tetragonal SnFeCu₂Se₄ (I-42m, #121), (110) slab, terminated by a half layer of Se over FeSnSe₂, from the bulk band edges by r2SCAN -> VBM depth below vacuum 5.30 eV